DFT results

At the PBEsol (partly with r²SCAN force constants) + T-matrix and Boltzmann transport level, a Si-on-In substitution (Si$_{\mathrm{In}}$) in rhombohedral ZnInGaO$_{4}$ in #160 (ordered structure, +1 charge state, defect concentration 1×10²⁰ cm⁻³, electron-phonon scattering neglected) (remark: the same calculation in r2SCAN missed its lab check on dopants that give free carriers; the defect's scattering is probably a little low; the real, disordered material conducts heat much less well) shows a 300 K lattice thermal conductivity k$_{⊥c}$ of 22.3 W/mK and a lattice contribution to the thermal conductivity in the c direction at 300 K of 17.2 W/mK.

According to PBEsol (partly with r²SCAN force constants) + T-matrix and Boltzmann transport, Be on Al's site in zinc-blende AlAs in F-43m (charge -1, no free-carrier scattering) (remark: the same calculation in r2SCAN missed its lab check on dopants that give free carriers; the defect's scattering is probably a little low) has a lattice thermal conductivity at 300 K for a defect concentration of 1 × 10¹⁷ cm⁻³ of 70.5 W/mK, a lattice thermal conductivity at 300 K for a defect concentration of 1 × 10¹⁸ cm⁻³ of 70.3 W/mK, a κ$_{L}$ at 300 K with 1 × 10¹⁹ defects/cm³ of 68.5 W/mK, a lattice contribution to the thermal conductivity at 300 K with 1 × 10²⁰ defects per cm³ of 57.0 W/mK and a 300 K lattice thermal conductivity at a defect density of 1E21 cm-3 of 31.6 W/mK.

At the r²SCAN + T-matrix and Boltzmann transport level, Cl on C's site in 4H-SiC in P63mc (4H polytype, hexagonal (h) C site, charge +3, no free-carrier scattering, 1e20 defects/cm³, averaged over directions) (remark: this method missed its lab check on dopants that give free carriers) shows a κ$_{L}$ (300 K, defect mass perturbation only) of 322 W/mK.

At the PBEsol (partly with r²SCAN force constants) + T-matrix and Boltzmann transport level, an Au-on-Al substitution (Au$_{\mathrm{Al}}$) in w-AlN (defect charge -2, conc. 1E20 cm-3, w/o free-carrier scattering, directional avg.) (remark: the same calculation in r2SCAN missed its lab check on dopants that give free carriers; the defect's scattering is probably a little low; may not be converged in the phonon mesh; from a small supercell, whose images affect the defect strongly; rough, as an atom is too loosely held to be harmonic) shows a lattice thermal conductivity κ$_{L}$ at 300 K including only the force-constant perturbation of the defect of 133 W/mK.

At the HSE06 (partly with r²SCAN force constants) + T-matrix and Boltzmann transport level, the Na interstitial (Na$_{\mathrm{i}}$) in zincblende Ge$_{0.5}$Si$_{0.5}$ in #216 (ordered structure, +1 charge state, defect concentration 1×10²⁰ cm⁻³, electron-phonon scattering neglected) (remark: the same calculation in r2SCAN missed its lab check on dopants that give free carriers; the real, disordered material conducts heat much less well) shows a LTC at 300 K with the defect modelled as massless and altering only the interatomic force constants of 90.8 W/mK.

At the HSE06 (partly with r²SCAN force constants) + T-matrix and Boltzmann transport level, the Ag interstitial (Ag$_{\mathrm{i}}$) in diamond cubic Si in #227 ([defect] = 1×10²⁰ cm⁻³, q = +1, ignoring scattering from mobile carriers) (remark: the same calculation in r2SCAN missed its lab check on dopants that give free carriers) shows a κ$_{lat}$ at 300 K with boundary scattering (L = 20 nm) of 13.2 W/mK, a κ$_{lat}$ at 300 K with boundary scattering (L = 100 nm) of 24.9 W/mK and a κ$_{lat}$ at 300 K with boundary scattering (L = 1000 nm) of 36.7 W/mK.

At the r²SCAN + T-matrix and Boltzmann transport level, Sn on Ga's site in zinc-blende GaAs in F-43m (charge +1, no free-carrier scattering, 1e20 defects/cm³) (remark: this method missed its lab check on dopants that give free carriers; the defect's scattering is probably a little low) shows a κ$_{lat}$ at 300 K with boundary scattering (L = 20 nm) of 6.47 W/mK, a κ$_{lat}$ at 300 K with boundary scattering (L = 100 nm) of 13.9 W/mK and a κ$_{lat}$ at 300 K with boundary scattering (L = 1000 nm) of 25.2 W/mK.

At the r²SCAN + T-matrix and Boltzmann transport level, Ca on Al's site in α-Al2O3 in R-3c (charge -1, no free-carrier scattering, 1e20 defects/cm³, averaged over directions) (remark: this method missed its lab check on dopants that give free carriers) shows a κ$_{L}$ (300 K, defect mass perturbation only) of 38.6 W/mK.

At the r²SCAN + T-matrix and Boltzmann transport level, a Cr-on-B substitution (Cr$_{\mathrm{B}}$) in cubic BN in #216 (defect charge +1, spin moment 2 μ$_{B}$, concentration 1·10²⁰ cm⁻³, neglecting scattering by free electrons and holes) (remark: this method missed its lab check on dopants that give free carriers; the defect's scattering is probably a little low; leaves out scattering by the defect's spin or reorientation) shows a κ$_{lat}$ at 300 K with boundary scattering (L = 20 nm) of 56.4 W/mK, a κ$_{lat}$ at 300 K with boundary scattering (L = 100 nm) of 136 W/mK and a κ$_{lat}$ at 300 K with boundary scattering (L = 1000 nm) of 232 W/mK.

According to HSE06 (partly with r²SCAN force constants) + T-matrix and Boltzmann transport, a Ti-on-Si substitution (Ti$_{\mathrm{Si}}$) in β-Si$_{3}$N$_{4}$ (direction-averaged, at a neutral defect density of 1e20 cm^-3) (remark: the same calculation in r2SCAN missed its lab check; this method makes the pure crystal's conductivity far too high) has a κ$_{lat}$ at 300 K with boundary scattering (L = 20 nm) of 19.2 W/mK, a κ$_{lat}$ at 300 K with boundary scattering (L = 100 nm) of 38.6 W/mK and a κ$_{lat}$ at 300 K with boundary scattering (L = 1000 nm) of 69.8 W/mK.

At the PBEsol (partly with r²SCAN force constants) + T-matrix and Boltzmann transport level, an Au-on-Zn substitution (Au$_{\mathrm{Zn}}$) in wurtzite ZnO in #186 (defect charge -1, Au in a relaxed off-site position, scattering by free carriers excluded, 1e20 defects per cm³) (remark: the same calculation in r2SCAN missed its lab check on dopants that give free carriers; the defect's scattering is probably a little low) shows a 300 K lattice thermal conductivity k$_{⊥c}$ of 21.2 W/mK and a lattice contribution to the thermal conductivity in the c direction at 300 K of 25.6 W/mK.

According to HSE06 (partly with r²SCAN force constants) + T-matrix and Boltzmann transport, a C-on-In substitution (C$_{\mathrm{In}}$) in cubic In$_{2}$O$_{3}$ (host In site symmetry: C2, defect charge: +1, relaxed C position: off-site, akin to an interstitial-vacancy complex, free-carrier scattering: not included) (remark: the same calculation in r2SCAN missed its lab check on dopants that give free carriers; the defect's scattering is probably a little low; rough, as it's largely extrapolated to long waves; rough, as an atom is too loosely held to be harmonic) has a 300 K lattice thermal conductivity at a defect density of 1E21 cm-3 of 4.22 W/mK.

At the HSE06 (partly with r²SCAN force constants) + T-matrix and Boltzmann transport level, As on B's site in zinc-blende BP in F-43m (charge +1, 1 unpaired electron, no free-carrier scattering) (remark: the same calculation in r2SCAN missed its lab check on dopants that give free carriers; leaves out scattering by the defect's spin or reorientation; from a small supercell, whose images affect the defect strongly) shows a lattice thermal conductivity at 300 K for a defect concentration of 1 × 10¹⁷ cm⁻³ of 528 W/mK, a lattice thermal conductivity at 300 K for a defect concentration of 1 × 10¹⁸ cm⁻³ of 488 W/mK, a κ$_{L}$ at 300 K with 1 × 10¹⁹ defects/cm³ of 357 W/mK, a lattice contribution to the thermal conductivity at 300 K with 1 × 10²⁰ defects per cm³ of 160 W/mK and a 300 K lattice thermal conductivity at a defect density of 1E21 cm-3 of 50.9 W/mK.

At the r²SCAN + T-matrix and Boltzmann transport level, the gallium monovacancy (V_Ga) in beta-Ga$_{2}$O$_{3}$ in #12 (Ga tetrahedral site, q = -3, defect density 1e20 cm⁻³, without phonon–carrier scattering, orientation-averaged) (remark: this method missed its lab check on dopants that give free carriers; the defect's scattering is probably a little low; the change in the bonds probably reaches beyond the atoms calculated; a lower structure may have been missed; this charge state may not be the stable one) shows a κ$_{lat}$ at 300 K with boundary scattering (L = 20 nm) of 4.83 W/mK, a κ$_{lat}$ at 300 K with boundary scattering (L = 100 nm) of 7.31 W/mK and a κ$_{lat}$ at 300 K with boundary scattering (L = 1000 nm) of 10.9 W/mK.

At the HSE06 (partly with r²SCAN force constants) + T-matrix and Boltzmann transport level, interstitial F in C in Fd-3m (charge +1, no free-carrier scattering, 1e20 defects/cm³) (remark: the same calculation in r2SCAN missed its lab check on dopants that give free carriers; from a small supercell, whose images affect the defect strongly; rough, as an atom is too loosely held to be harmonic) shows a κ$_{lat}$ at 300 K with boundary scattering (L = 20 nm) of 68.1 W/mK, a κ$_{lat}$ at 300 K with boundary scattering (L = 100 nm) of 207 W/mK and a κ$_{lat}$ at 300 K with boundary scattering (L = 1000 nm) of 498 W/mK.

According to r²SCAN + T-matrix and Boltzmann transport, an As-on-Mg substitution (As$_{\mathrm{Mg}}$) in rocksalt MgO (charge state +1, free-carrier scattering neglected) (remark: this method missed its lab check on dopants that give free carriers; the defect's scattering is probably a little low) has a lattice thermal conductivity at 300 K for a defect concentration of 1 × 10¹⁷ cm⁻³ of 53.8 W/mK, a lattice thermal conductivity at 300 K for a defect concentration of 1 × 10¹⁸ cm⁻³ of 53.6 W/mK, a κ$_{L}$ at 300 K with 1 × 10¹⁹ defects/cm³ of 52.2 W/mK, a lattice contribution to the thermal conductivity at 300 K with 1 × 10²⁰ defects per cm³ of 43.1 W/mK and a 300 K lattice thermal conductivity at a defect density of 1E21 cm-3 of 22.1 W/mK.